DFT results

MnPd2Ge (Fm-3m), on the lattice of MnCo2Ge / PBEsol / mean nearest-neighbor separation: 2.448 angstrom / mean distance d_avg of the 8 nearest atoms from the Pd site: 2.448 angstrom
KSnS2 (R-3m, no. 166), uniaxially strained by +3% along [0001], zero transverse strain / PBEsol / mean nearest-neighbor separation: 2.857 angstrom / minimum first-shell distance around K: 3.218 angstrom / maximum distance from K to its first-shell neighbors: 3.218 angstrom